Computed values

- HfTi2AlN (No. 63), (010)-oriented surface: DFT (r2SCAN) work function 4.85 eV
- Mg5Sc10Zr2Te21Se3 (No. 156): r2SCAN+rVV10 magnetization M 0.00 μ_B/atom
- KGdRu3Si2As (No. 129): DFT (r2SCAN) (remark: the magnetic order is undecided) largest site-resolved magnetic moment 7.08 μB, magnetisation μ_0M 0.48 T, modulus of the electron spin polarization P(E_F) 11 %, E(lowest non-FM order) − E(FM) 0.0 meV per magnetic atom
- FeGa (No. 53): DFT (r2SCAN) formation energy per atom -0.04 eV per atom
- Li6LaSb2As (R3m): r2SCAN+rVV10 formation energy per atom -0.94 eV per atom
- Co3GaGe2 (P6/mmm): DFT (r2SCAN) average energy of a set of vacancies 1.72 eV
- K5Bi4InSe2S8 (No. 166): a fit to the RPA's screening (on r2SCAN's bands) screening wave vector 1.19 Å⁻¹
- ReRu2Ir (No. 63): DFT (r2SCAN) formation energy per atom -0.19 eV per atom